First-principles data

Calculations on one impact of a neutral 25 eV He atom on H/Si(100)-(2×1) (two H per dimer, one on each atom) (incident along the normal, on a line that passes 1.92 Å from Si 1.2 Å below the top and 0.14 Å from Si 2.5 Å below the top, slab at 0 K, depths below the host's highest atom, negative above it) with r2SCAN molecular dynamics (remark: the pseudopotentials make the closest collision's repulsion too low; one trajectory, not a mean) yield a potential energy change ΔV at 76.1 fs along the trajectory of 8.40 eV.
With r2SCAN molecular dynamics, we obtain for one impact of a neutral 15 eV He atom on clean W(100) surface (incidence ⊥ surface, top-layer W 0.93 Å off the incident axis, another W 1.44 Å off it at depth 1.5 Å, slab T = 0 K, depth from the top host atom (+ below, − above)) (remark: one trajectory, not a mean) a potential energy change ΔV at 101.9 fs along the trajectory of 1.23 eV.
Calculations on the recoil ejection of HfF from the surface of fluorinated monoclinic HfO2(001), with 7.6 bridging F per nm² (kick along the outward normal to the group HfF as a whole with ligands that it shared with its neighbours, which has 4 Hf-O, 1 Hf-F and 1 F-Hf bonds to the surface and whose Hf lies 1.13 Å below the highest atom, 1.06 nm² cell at 0 K, one trajectory after a recoil of 14.26 eV) with r2SCAN molecular dynamics (remark: may be off, as the trajectory didn't conserve energy well) yield a potential energy change ΔV at 184.87 fs along the trajectory of 9.96 eV and a potential energy change ΔV at 247.78 fs along the trajectory of 10.41 eV.
With r2SCAN molecular dynamics, we obtain for one impact of a neutral 4 eV Xe atom on clean Pt(111) surface (45° off-normal incidence, aimed along a line 1.40 Å from one top-layer Pt atom and 1.12 Å from another, substrate temperature 0 K, depths relative to the highest substrate atom, negative above it) (remark: one trajectory, not a mean) a potential energy change ΔV at 160.8 fs along the trajectory of 1.65 eV, a potential energy change ΔV at 172.8 fs along the trajectory of 1.54 eV, a potential energy change ΔV at 244.8 fs along the trajectory of 1.04 eV, a potential energy change ΔV at 316.8 fs along the trajectory of 0.87 eV, a potential energy change ΔV at 352.8 fs along the trajectory of 0.62 eV and a potential energy change ΔV at 424.8 fs along the trajectory of 0.47 eV.
With r2SCAN molecular dynamics, we obtain for the recoil ejection of O from the surface of α-cristobalite SiO2(101) slab bearing 4.9 fluorine atoms per square nanometer (kick 50° from the outward normal at a random open azimuth to the O atom, which has 2 O-Si bonds to the surface and lies 1.42 Å below the highest atom, 1.63 nm² cell at 0 K, one trajectory after a recoil of 14.05 eV) a potential energy change ΔV at 136.83 fs along the trajectory of 12.26 eV and a potential energy change ΔV at 163.83 fs along the trajectory of 11.36 eV.
Calculations on one impact of a neutral 48 eV Ar atom on graphite (0001) substrate (perpendicular impact on a slab at 0 K, lateral offsets of 0.70 and 0.72 Å from two uppermost C atoms, depth positive below the highest host atom and negative above) with r2SCAN molecular dynamics (remark: one trajectory, not a mean) yield a potential energy change ΔV at 34.9 fs along the trajectory of 28.85 eV, a potential energy change ΔV at 70.6 fs along the trajectory of 34.24 eV, a potential energy change ΔV at 102.9 fs along the trajectory of 29.37 eV, a potential energy change ΔV at 113.1 fs along the trajectory of 25.62 eV, a potential energy change ΔV at 122.9 fs along the trajectory of 18.80 eV and a potential energy change ΔV at 141.9 fs along the trajectory of 17.17 eV.
Calculations on one impact of a neutral 15 eV Ar atom on rearranged amorphous Si3N4 with NH2 and NH groups (incident along the normal, aimed at a point 0.1 Å from the highest Si atom, on a line that passes 0.60 Å from H 0.7 Å above the top and 0.66 Å from N at the top, slab at 0 K, depths below the host's highest atom, negative above it) with r2SCAN molecular dynamics (remark: the total energy wasn't well conserved; one trajectory, not a mean; a learned potential made the glass) yield a potential energy change ΔV at 228.3 fs along the trajectory of 4.52 eV.
With r2SCAN molecular dynamics, we obtain for one impact of a neutral 25 eV Cl atom on bare Cu(111) (incident along the normal, on a line that passes 0.71 Å from Cu at the top and 1.90 Å from Cu at the top, slab at 0 K, depths below the host's highest atom, negative above it) (remark: one trajectory, not a mean) a potential energy change ΔV at 176.8 fs along the trajectory of 9.59 eV.
Calculations on the recoil ejection of SiF from the surface of Si0.5Ge0.5(100)-(2×1), with one H on each dimer atom, then modified (H replaced by F: 3.3 per nm²) (kick along the outward normal to the group SiF as a whole, which has 3 Si-Ge bonds to the surface and whose Si lies 1.52 Å below the highest atom, 1.22 nm² cell at 0 K, one trajectory after a recoil of 7.502 eV) with r2SCAN molecular dynamics yield a potential energy change ΔV at 10.3 fs along the trajectory of 1.07 eV, a potential energy change ΔV at 20.8 fs along the trajectory of 2.87 eV, a potential energy change ΔV at 32.8 fs along the trajectory of 4.20 eV, a potential energy change ΔV at 47.8 fs along the trajectory of 4.72 eV, a potential energy change ΔV at 65.8 fs along the trajectory of 4.94 eV and a potential energy change ΔV at 85.3 fs along the trajectory of 5.32 eV.
Calculations on one impact of a neutral 25 eV F atom on clean Mo(110) surface (impact along the surface normal, target point offset 0.1 Å from the highest Mo, initial lateral distances 0.10 Å to top Mo and 1.47 Å to subsurface Mo (2.1 Å deep), substrate temperature 0 K, depths referenced to the highest host atom, positive inward) with r2SCAN molecular dynamics (remark: one trajectory, not a mean) yield a potential energy change ΔV at 0.5 fs along the trajectory of -2.26 eV, a potential energy change ΔV at 4.3 fs along the trajectory of -3.69 eV, a potential energy change ΔV at 7.9 fs along the trajectory of -4.35 eV, a potential energy change ΔV at 12.8 fs along the trajectory of 20.87 eV, a potential energy change ΔV at 19.7 fs along the trajectory of -3.68 eV and a potential energy change ΔV at 24.8 fs along the trajectory of -0.79 eV.